DFT results

Q: What does DFT-HSE06 give for a thin (0001)-oriented layer of Sc₃Zr (about 8 Å thick, with Y for the outermost Sc)?
A: The computed band gap E_g is 0.00 eV.

Q: What does PET-OMat-S (machine-learned potential) give for Ba₂Ni₃PdP₈ in P4̄m2, No. 115?
A: The formation enthalpy is -0.66 eV per atom.

Q: What does M06-SX give for AlN in P4₂/mnm, No. 136?
A: The computed band gap E_g is 5.61 eV.
When AlN (2H, P63mc) is measured, the band gap is 6.2 eV (direct).

Q: What does SOGGA give for the (1 0 0) EuCrO₄ surface in I4₁/amd, No. 141 (3.6 Å film)?
A: The computed band gap E_g is 0.00 eV.

Q: What does DFT-r2SCAN give for neutral antisite Hg on the Zn sublattice (site 1 of 3) in CdHg₃Zn₃Te₇ in R3m, No. 160 (42-atom cell, from the pure elements)?
A: The formation enthalpy is 0.63 eV.

Q: What does optB88-vdW give for Co substituting for Fe in V₅MoFe₂ in I4/mmm, No. 139 (25% Co)?
A: The density of states within about 0.4 eV of the Fermi energy is 0.995 states/eV per atom, the electron spin polarization in an energy window around E_F is 5.03 %, the total magnetic moment per cell is 0.750 Bohr magnetons and the max. atomic spin moment m_s is 0.612 Bohr magnetons.

Q: What does AM05 give for Bi substituting for Te (site 1 of 3) in Sr₆SeTe₅ in C2/m, No. 12 (1 in 15)?
A: The total magnetic moment per cell is 1.001 Bohr magnetons and the max. atomic spin moment m_s is 0.304 Bohr magnetons.

Q: What does DFT-HSE06 give for a neutral F vacancy in KBPO4F in Cc (48-atom cell, from the pure elements)?
A: The formation enthalpy is 6.55 eV.